compound	symmetry	case	method	remark	result	observed
ordered Na₀.₅Li₀.₅AlSe₂	#20	(100) surface, 9.1 Å thick	PET-OMAD-S (machine-learned potential)	-	surface energy 0.93 J/m2	-
ordered InSe₀.₅S₀.₅	#160	two-dimensional crystal, 1 layer thick	PBE+D3(BJ)	-	mean distance to the nearest neighbour 2.599 Å; height between the outermost atoms 5.288 Å; lattice constant a 3.949 Å	-
fluorite cadmium fluoride	-	-	r2SCAN	-	mean electron mass 0.41 m_e	electron mass = 0.4 m_e
GeNiPtSi	#99	-	PET-OMat-S (machine-learned potential)	-	lowest optical phonon at the zone centre (negative if imaginary) 114.7 cm⁻¹	-
SrCaTe2	P4/mmm	(110) surface, 9.7 Å film	PBEsol+D3(BJ)	-	electron affinity 2.49 eV	-
Al₄GeO₈	#12	(001) surface, 15.1 Å thick	MACE-MPA-0 (machine-learned potential)	-	surface energy 1.27 J/m2	-
InAlAsP	P3m1	(11-20) surface, 8.2 Å film	PBE	-	surface energy 0.55 J/m2	-
tetragonal barium peroxide	-	(001) surface, 10.1 Å thick	PBEsol	-	surface energy 0.29 J/m2	-
Mo4S5Te3	P3m1	V substituting for Mo (site 4 of 4), 1 in 16	MACE-MPA-0+D3(BJ) (machine-learned potential)	-	substitution energy -0.07 eV	-
La4BiSb	I4mm	neutral Sb vacancy, 30-atom cell, from the pure elements	PBEsol	doubtful: it includes the strain energy of another functional's geometry	defect formation energy 4.38 eV	-
SSeSn	-	two-dimensional crystal	PBE	doubtful	electron affinity 5.12 eV	-
OSeZr	#129	neutral Se-site vacancy, supercell size: 24 atoms	mBJ	-	calculated widest gap near the Fermi level 1.230 eV; calculated gap between filled and empty levels 0.207 eV	-